Computed values

amorphous 1:4:1 indium-gallium-zinc oxide, O atom (bonded to 1 In, 2 Ga and 1 Zn; 3.37 Å from the defect) at interstitial H (charge -1; as a hydroxyl; nearest metals Ga at 2.4 Å, In at 2.7 Å, Ga at 3.0 Å, Ga at 3.3 Å and Ga at 3.4 Å)
functional: LAK on r2SCAN geometries
remark: such values missed their lab check; a learned potential made the glass; metals trap two of the electrons, and in HSE06 such forms are almost never as stable as charge +1; includes a lasting rearrangement of the glass; the sign means little, as η is near 1
¹⁷O quadrupolar coupling constant C_Q: 2.08 MHz

a-In-Ga-O (cation ratio In:Ga = 3:1), O atom (bonded to 2 In and 1 Ga; 3.21 Å from the defect) at interstitial H (charge -1; as a hydroxyl; nearest metals Ga at 2.7 Å, Ga at 2.7 Å, In at 2.8 Å, In at 2.8 Å and Ga at 3.2 Å)
functional: LAK on r2SCAN geometries
remark: such values missed their lab check; a learned potential made the glass; metals trap two of the electrons, and in HSE06 such forms are almost never as stable as charge +1; includes a lasting rearrangement of the glass
¹⁷O quadrupolar coupling constant C_Q: 4.63 MHz

amorphous 3:2:1 indium-gallium-zinc oxide, O atom (bonded to 2 In and 1 Ga; 2.85 Å from the defect) at an O vacancy holding one H (charge +1; as H on metal; the missing O was bonded to 1 In, 1 Ga and 2 Zn; nearest metals Ga at 1.9 Å, Zn at 2.3 Å, In at 2.5 Å, Zn at 2.6 Å and Ga at 3.2 Å)
functional: LAK on r2SCAN geometries
remark: such values missed their lab check; a learned potential made the glass; includes a lasting rearrangement of the glass
¹⁷O quadrupolar coupling constant C_Q: 4.87 MHz

a-Ga-Zn-O (cation ratio Ga:Zn = 5:1), O atom (bonded to 2 Ga and 1 Zn; 3.36 Å from the defect) at interstitial H (charge -1; as a hydroxyl; nearest metals Ga at 2.4 Å, Ga at 2.6 Å, Ga at 2.7 Å, Zn at 3.0 Å and Ga at 3.2 Å)
functional: LAK on r2SCAN geometries
remark: such values missed their lab check; a learned potential made the glass; metals trap two of the electrons; the sign means little, as η is near 1
¹⁷O quadrupolar coupling constant C_Q: -3.90 MHz

a-In-Ga-O (cation ratio In:Ga = 1:2), O atom (bonded to 2 In and 2 Ga; to 1 In and 2 Ga without the defect; 3.80 Å from the defect) at interstitial H (charge -1; as a hydroxyl; nearest metals Ga at 2.5 Å, Ga at 2.6 Å, In at 2.6 Å, Ga at 2.8 Å and In at 2.8 Å)
functional: LAK on r2SCAN geometries
remark: such values missed their lab check; a learned potential made the glass; metals trap two of the electrons, and in HSE06 such forms are almost never as stable as charge +1; includes a lasting rearrangement of the glass
¹⁷O quadrupolar coupling constant C_Q: -2.52 MHz

amorphous In-Ga oxide (In:Ga = 2:1), O atom (bonded to 1 In and 2 Ga; 2.58 Å from the defect) at an O vacancy holding one H (charge +1; as H on metal; the missing O was bonded to 2 In and 2 Ga; nearest metals In at 1.9 Å, Ga at 2.0 Å, In at 2.1 Å, Ga at 2.9 Å and Ga at 3.6 Å)
functional: LAK on r2SCAN geometries
remark: such values missed their lab check; a learned potential made the glass; includes a lasting rearrangement of the glass
¹⁷O quadrupolar coupling constant C_Q: 5.08 MHz

amorphous Ga2O3, O atom (bonded to 4 Ga; to 3 Ga without the defect; 2.51 Å from the defect) at interstitial H (charge -1; as H on metal; nearest metals Ga at 1.6 Å, Ga at 1.8 Å, Ga at 3.3 Å, Ga at 3.3 Å and Ga at 3.4 Å)
functional: LAK on r2SCAN geometries
remark: such values missed their lab check; a learned potential made the glass; usually not the lowest form at this charge
¹⁷O quadrupolar coupling constant C_Q: 2.61 MHz

amorphous In-Zn oxide (In:Zn = 1:3), O atom (bonded to 3 In and 1 Zn; to 2 In and 2 Zn without the defect; 2.99 Å from the defect) at an O vacancy holding two H (charge 0; as two H on metals; the missing O was bonded to 3 In and 1 Zn; nearest metals In at 1.7 Å, Zn at 2.3 Å, In at 2.4 Å, In at 2.7 Å and In at 3.6 Å)
functional: r2SCAN
remark: such values missed their lab check; a learned potential made the glass
¹⁷O quadrupolar coupling constant C_Q: 2.69 MHz
asymmetry ηQ of the quadrupole coupling tensor: 0.73

amorphous In2O3, O atom (bonded to 4 In; 3.14 Å from the defect) at interstitial H (charge +1; as a hydroxyl; nearest metals In at 2.6 Å, In at 2.7 Å, In at 2.8 Å, In at 2.9 Å and In at 2.9 Å)
functional: LAK on r2SCAN geometries
remark: such values missed their lab check; a learned potential made the glass
¹⁷O quadrupolar coupling constant C_Q: 1.21 MHz

a-In-Zn-O (cation ratio In:Zn = 1:1), O atom (bonded to 2 In and 2 Zn; to 1 In and 3 Zn without the defect; 2.38 Å from the defect) at interstitial H (charge -1; as H on metal; nearest metals Zn at 1.6 Å, In at 2.0 Å, Zn at 2.4 Å, Zn at 2.7 Å and Zn at 3.1 Å)
functional: r2SCAN
remark: such values missed their lab check; a learned potential made the glass; usually not the lowest form at this charge; includes a lasting rearrangement of the glass
¹⁷O quadrupolar coupling constant C_Q: -2.47 MHz
asymmetry ηQ of the quadrupole coupling tensor: 0.40

a-In-Ga-O (cation ratio In:Ga = 1:1), O atom (bonded to 4 In; 3.01 Å from the defect) at an O vacancy holding two H (charge +2; as one H on metal and a hydroxyl; the missing O was bonded to 2 In and 1 Ga; nearest metals Ga at 1.8 Å, In at 2.3 Å, In at 2.9 Å, In at 3.7 Å and Ga at 3.7 Å)
functional: LAK on r2SCAN geometries
remark: such values missed their lab check; a learned potential made the glass
¹⁷O quadrupolar coupling constant C_Q: -1.94 MHz

amorphous 2:1:3 indium-gallium-zinc oxide, O atom (neighbours In at 2.15 Å (which has 6 O), In at 2.15 Å (6 O), In at 2.18 Å (5 O), In at 2.19 Å (5 O); 2.98 Å from the defect) at an O vacancy holding one H (charge +1; as H on metal; the missing O was bonded to 2 In and 2 Zn; nearest metals Zn at 2.0 Å, In at 2.3 Å, In at 2.3 Å, Zn at 3.0 Å and Zn at 3.1 Å)
functional: LAK on r2SCAN geometries
remark: such values missed their lab check; a learned potential made the glass
¹⁷O quadrupolar coupling constant C_Q: 1.79 MHz
asymmetry ηQ of the quadrupole coupling tensor: 0.88

amorphous 10:1:1 indium-gallium-zinc oxide, O atom (bonded to 3 In and 1 Zn; 2.78 Å from the defect) at an O vacancy (charge +2; the missing O was bonded to 2 In and 1 Zn; nearest metals Zn at 1.7 Å, In at 2.5 Å, In at 2.6 Å, In at 3.4 Å and In at 3.5 Å)
functional: HSE06 on r2SCAN geometries
remark: such values missed their lab check; a learned potential made the glass
¹⁷O quadrupolar coupling constant C_Q: -3.11 MHz

amorphous In-Zn oxide (In:Zn = 2:1), O atom (of a hydroxyl; neighbours In at 2.21 Å (which has 6 O), In at 2.30 Å (5 O), In at 2.37 Å (6 O); H at 0.970 Å; 0.97 Å from the defect) at interstitial H (charge +1; as a hydroxyl; nearest metals In at 2.6 Å, In at 2.6 Å, In at 2.9 Å, In at 3.4 Å and In at 3.5 Å)
functional: HSE06 on r2SCAN geometries
remark: such values missed their lab check; a learned potential made the glass
¹⁷O quadrupolar coupling constant C_Q: -5.99 MHz
asymmetry ηQ of the quadrupole coupling tensor: 0.81

a-In-Ga-O (cation ratio In:Ga = 1:5), O atom (bonded to 3 Ga; 3.24 Å from the defect) at interstitial H (charge +1; as a hydroxyl; nearest metals Ga at 2.4 Å, Ga at 2.6 Å, Ga at 2.7 Å, In at 2.8 Å and In at 2.9 Å)
functional: HSE06 on r2SCAN geometries
remark: such values missed their lab check; a learned potential made the glass
¹⁷O quadrupolar coupling constant C_Q: 4.51 MHz

a-In-Zn-O (cation ratio In:Zn = 5:1), O atom (bonded to 3 In and 1 Zn at 2.07 to 2.21 Å), sample 6, generated by quenching, no defect introduced
functional: r2SCAN
remark: such values missed their lab check; a learned potential made the glass
¹⁷O quadrupolar coupling constant C_Q: 2.86 MHz
asymmetry ηQ of the quadrupole coupling tensor: 0.41